Computed values

Within HISS, Ag2YbSi2(100) (I4/mmm, No. 139) (4.1 Å thick film) is found to have a work function of 3.98 eV. A (110) film of YbIr (about 12 Å thick) was studied in MS-B86bl, where its work function equals 3.29 eV. Within HSE06, Al5Se8(001) (F-43m, No. 216) (15.6 Å thick film) is found to have a work function of 5.81 eV. Within HSE06, Ag8AuPt2(100) (C2/m, No. 12) (7.0 Å thick film) is found to have a work function of 4.93 eV. A sheet of Zr2NbSe6 (C2/m) (1 layer) was studied in r²SCAN+SOC, where its work function equals 5.22 eV. Cu2Hf(110) (I4/mmm, No. 139) (4.6 Å thick film) was studied in PBEsol, where its work function equals 4.34 eV. The (010) surface plane of silver antimony telluride (AgSbTe2) (C2/m, No. 12) (6.5 Å thick film) was studied in GAM, where its work function equals 4.60 eV. Al substituting for Mo in a sheet of NbMoS4 (under +4% of biaxial strain in its plane, 25% Al) was studied in rev-vdW-DF2, where its work function equals 6.18 eV. A 2D form of PdPtTe3Se was studied in r²SCAN+rVV10 (remark: doubtful), where its work function equals 5.33 eV. Al5Ni(11-20) (P-3m1, No. 164) (7.0 Å thick film) was studied in PBEsol, where its work function equals 4.21 eV. Within HISS, GaCu4Pd7(10-10) (P-3m1, No. 164) (7.3 Å thick film) is found to have a work function of 4.91 eV. The (10-11) surface of V2Ru (P-3m1) (10.7 Å film) was studied in optB86b-vdW, where its work function equals 4.16 eV. Within r²SCAN+rVV10, the (100) surface of CoAu2Zn5 (I4/mmm) (3.9 Å film) is found to have a work function of 4.52 eV. Within HSE06, BiInTi4N2(11-20) (P-6m2, No. 187) (4.8 Å thick film) is found to have a work function of 3.79 eV. A (110)-oriented film of Al2NiTa (ca. 8 Å thick, in the ordered crystal's own setting, outermost Al sites occupied by Ga) was studied in optB88-vdW, where its work function equals 4.55 eV. In3ZnBa(100) (I4mm, No. 107) (9.4 Å thick film) was studied in HSE06, where its work function equals 3.56 eV. Within PBEsol, the (10-10) surface of Nb2FeGa3 (P63/mmc) (8.7 Å film) is found to have a work function of 4.06 eV. Zn3ZrSc(010) (Cmcm, No. 63) (12.7 Å thick film) was studied in r²SCAN+D3(BJ)-ATM, where its work function equals 3.08 eV. Within r²SCAN, a (10-10) film of Y2RhGa3 (about 14 Å thick (on the ordered crystal's own axes)) is found to have a work function of 3.05 eV. Within WC, the (100) surface of V3Mo (Immm) (9.0 Å film) is found to have a work function of 4.00 eV. Within PBEsol, neutral P(Ge) in a sheet of germanium phosphide (GeP) (48-site supercell) is found to have a work function of 4.32 eV. Within PBEsol, Sn(Ga) in a sheet of GaIn3Se3S (sublattice concentration 1/4) is found to have a work function of 4.57 eV. Within PBEsol, a (111)-oriented film of In3Yb (about 8 Å thick, with gallium in place of the outermost indium) is found to have a work function of 3.37 eV. A (100)-oriented film of InAg5Sr (≈7-Å-thick layer) was studied in HSEsol+SOC, where its work function equals 4.00 eV.